At the HSE06 level, Ir₃RuO₈ [R-3] shows a theoretical band-gap energy of 0.00 eV.
At the PBEsol level, LaYO3 [P3m1] shows a softest optical mode frequency at q = 0 (negative if unstable) of 119.6 1/cm, an average κ_L at 300 K of 4.646 W/(m·K), a κ_L perpendicular to c at 300 K of 4.560 W/(m·K), a lattice thermal conductivity κ_L along c at 300 K of 4.816 W/(m·K) and a direction-averaged lattice contribution to the thermal conductivity at 300 K with every element isotopically pure of 4.646 W/(m·K).
According to r²SCAN+rVV10, HfTi2V6Mn3 [Immm] has a density of states N(E) averaged over approximately E_F ± 0.4 eV of 0.969 states/eV per atom and a mixing energy relative to TiV₂Mn and HfV₂Mn in the Immm structure of 4.062 meV atom⁻¹.
At the PBEsol level, InAlZnSc₃ [I4/mmm] shows an E_form of -0.45 eV per atom.
According to HSE06, Al₃Mo₂ [C2/m] has a density of states N(E) averaged over approximately E_F ± 0.2 eV of 0.508 states/eV per atom, a G_Hill of 90.94 GPa, an aggregate Young's modulus Y (VRH) of 231.7 GPa, an isotropic Poisson ratio (VRH) of 0.274, a longitudinal sound speed in the polycrystalline material of 6.939 km s⁻¹ and a v_t (polycrystal) of 3.874 km s⁻¹.
According to HSE06, Al₆Ru₃Ti₂Hf [Imm2] has a theoretical band-gap energy of 0.71 eV.
At the EAM (force field) level, Au3Cu [Pm-3m] (+3.6% shear strain between [110] and [001]) (remark: without LO-TO splitting) shows a highest optical phonon frequency at Γ of 180 1/cm.
According to r2SCAN, Pd₂Rb₄Se₃S [Cm] has an E_form of -1.05 eV per atom.
At the optB88-vdW level, Ta₄TiZr₃Si₄ [I4mm] (remark: doubtful: it includes the strain energy of another functional's geometry) shows a mixing energy relative to ZrTaSi and TiTaSi in the P4/nmm structure of 11.62 meV atom⁻¹.
According to r2SCAN, Hf2CSn MAX phase [P63/mmc] has an atomic volume of 17.3 Å³ per atom.
At the PBEsol level, Zn₂Mg₂STe₃ [Pmm2] (remark: doubtful) shows a total (electronic + ionic) dielectric constant of 9.8.
According to PBEsol, MnAlTe [F-43m] (on the lattice of MnRhTe) has a softest optical mode frequency at q = 0 (negative if unstable) of 65.52 1/cm.
At the PET-OMat-S (machine-learned potential) level, Hf₃SnO₈ [Immm] shows an atomic volume of 12.7 Å³ per atom.
According to PET-MAD-S 1.6+D3(BJ) (machine-learned potential), LuYRbF₇ [Amm2] (remark: without LO-TO splitting) has a highest optical phonon frequency at Γ of 514 1/cm.
According to r²SCAN+SOC, Al₄Zn₃La₂Mg [P-4m2] has an atomic volume of 20.8 Å³ per atom.
At the PET-MAD-S 1.6 (machine-learned potential) level, Sr2YLuAg2Se6 [Cm] shows a v_t (polycrystal) of 2.053 km s⁻¹ and a Debye temperature from elastic constants of 230.3 K.
At the HSE06 level, Al₃In₄P₆Sb [Cm] (+1.5% shear strain between [001] and [010]) shows a theoretical direct band gap of 1.792 eV, an energy relative to the unstrained structure of 0.808 meV atom⁻¹ and a τ_shear of 0.707 GPa.
According to r2SCAN, WTiC2 [P31m] has a density of states N(E) averaged over approximately E_F ± 0.4 eV of 0.407 states/eV per atom.
According to HSE06, MoHfS₂Te₂ [P3m1] (remark: doubtful: it includes the strain energy of another functional's geometry) has an E_form of -0.78 eV per atom.
At the PET-OMat-S (machine-learned potential) level, VTaTi₂C₄ [P2/m] shows a softest optical mode frequency at q = 0 (negative if unstable) of 160.0 1/cm.
At the PET-OMat-S (machine-learned potential) level, Pt₈Co [I4/mmm] shows a second-order elastic constant C44 of 89.18 GPa, an isotropic Poisson ratio (VRH) of 0.367, a longitudinal sound speed in the polycrystalline material of 3.990 km s⁻¹, a v_t (polycrystal) of 1.827 km s⁻¹ and a Debye temperature from elastic constants of 247.4 K.
According to HSE06, Fe₂CdSiP [I4mm] has a theoretical band-gap energy of 0.00 eV.
At the vdW-DF3-opt1 level, Sn₃PdLa₂ [Cm] (remark: doubtful: it includes the strain energy of another functional's geometry) shows an E_form of -0.80 eV per atom.
According to r²SCAN+D3(BJ), Ta2NbVS8 [Pmm2] has an E_form of -1.24 eV per atom.
At the BEEF-vdW level, SnInHf₄N₂ [P-6m2] shows an atomic volume of 16.9 Å³ per atom.
According to PET-OMAD-S (machine-learned potential), AuNaRb₃ICl₂ [Pm] (+2.25% shear strain between [100] and [010]) (remark: without LO-TO splitting) has a highest optical phonon frequency at Γ of 147 1/cm.
According to HSE06, MgPb₃GeTe₅ [R3m] has an E_form of -0.46 eV per atom.
According to PET-OMat-S (machine-learned potential), AlIrHfCa [F-43m] has a G_Hill of 45.81 GPa, an aggregate Young's modulus Y (VRH) of 121.7 GPa, a second-order elastic constant C11 of 173.7 GPa, a second-order elastic constant C12 of 90.43 GPa, a second-order elastic constant C44 of 48.81 GPa and an isotropic Poisson ratio (VRH) of 0.328.
At the HSE06 level, Zn₂In₂MgSr [P-3m1] shows an atomic volume of 24.3 Å³ per atom.
According to HSE06, AgMgSr₂ [P4mm] has a second-order elastic constant C13 of 15.26 GPa, a second-order elastic constant C33 of 35.82 GPa, a second-order elastic constant C44 of 13.41 GPa, an isotropic Poisson ratio (VRH) of 0.254, a longitudinal sound speed in the polycrystalline material of 3.257 km s⁻¹ and a v_t (polycrystal) of 1.870 km s⁻¹.
At the r2SCAN level, ScHf₂N [P6₃/mmc] (-1.2% uniaxial strain along [11-20]) shows a softest optical mode frequency at q = 0 (negative if unstable) of 39.98 1/cm.
At the optB86b-vdW level, PtCoSi [P4/nmm] shows an E_form of -0.54 eV per atom.